formula & space group & case & theory & result & experimental value \\
\hline
LuOF & R-3m & - & HSE06 & calculated direct band gap 7.05 eV & - \\
LiNiPd$_2$ & P2/m, no. 10 & - & r2SCAN & enthalpy of formation -0.17 eV per atom & - \\
TlO & P4mm, no. 99 & - & rev-vdW-DF2 & net magnetic moment μ 0.00 μB per atom & - \\
TlPdF$_3$ & Pm$\bar{3}$m, no. 221 & transition: Néel & r2SCAN linear response & Weiss constant θ from linear-response J$_{ij}$ -985 K; magnon band width W$_{mag}$ (linear-response method) 356 meV; spin-wave speed c from linear-response exchange parameters 134.8 km s⁻¹ & - \\
Na$_2$ZrF$_6$ & P$\bar{3}$1m, no. 162 & - & r2SCAN0 & net magnetic moment μ 0.00 μB per atom & - \\
ordered MnCo$_2$Sb$_{0.75}$As$_{0.25}$ & Pm$\bar{3}$m, no. 221 & - & r2SCAN & net magnetic moment μ 1.50 μB per atom & - \\
BaSe & Cmcm, no. 63 & gap: G0W0, wavelength: 589, thickness: 500 & r2SCAN+rVV10 with independent particles and G0W0's gap & IPA optical dielectric constant 5.05 & BaSe (rock-salt, Fm-3m): electronic permittivity = 4.97 \\
Li3P2O2N3 & P21 & - & r2SCAN & density ρ 2.75 g/cm³; E$_{hull}$ (compound itself excluded from the hull) 6 meV atom⁻¹; energy of cohesion 4.77 eV per atom & - \\
YFe2B2 & I4/mmm & - & PBE & net magnetic moment μ 0.00 μB per atom & - \\
SrTiF6 & R-3m & - & PBE0 & calculated band gap 7.49 eV & - \\
SCl4 & I-43m & - & r2SCAN & net magnetic moment μ 0.00 μB per atom & - \\
BaMn$_3$O$_4$ & P6$_3$mc, no. 186 & - & r2SCAN+U & net magnetic moment μ 0.00 μB per atom & - \\